Crystal; Space group; System; Method; min. optical phonon freq. at Γ (imag. as negative) [cm-1]; Mean electronic dielectric constant ε_∞; Mean long-wavelength refractive index
Mo2SSe3; P3m1; -1.5% biaxial strain in the (0001) plane; PBE+D3(BJ); 32.80; 14.04; 3.747